When a sheet of AlGa3P2Br2 is calculated with SevenNet-l3i5 (machine-learned potential) (remark: doubtful: the cell and its end members may not have kept one structure), the mixing enthalpy ΔH_mix with respect to Al2PBr and Ga2PBr in the same 2D structure is -12.14 meV per atom.